{"compound": "CH3N(CH)CH3(ads) → CH3N(C)CH3(ads) + H(ads) on the Rh(111) surface", "method": "harmonic transition-state theory on optB88-vdW//rev-vdW-DF2", "remark": "the same calculation in rev-vdW-DF2 missed its lab check on barriers", "log10 k_fwd (s⁻¹) at 200 °C": 9.2, "log10 k_fwd (s⁻¹) at 300 °C": 10.0, "log10 k_fwd (s⁻¹) at 400 °C": 10.6, "log10(k_rev/s⁻¹) at 300 °C, per site at unit coverages": 3.0}
{"compound": "cyclo[C(CC)CCHCCHCH]* + O* → cyclo[C(CC)CCCCHCH]* + OH* on Ru(10-11)", "method": "harmonic transition-state theory on RPBE//rev-vdW-DF2", "200 °C forward rate constant per site at unit coverages, log10(k/s⁻¹)": -3.7, "300 °C forward rate constant per site at unit coverages, log10(k/s⁻¹)": -0.8, "400 °C forward rate constant per site at unit coverages, log10(k/s⁻¹)": 1.3, "log10(k_rev/s⁻¹) at 300 °C, per site at unit coverages": 6.7}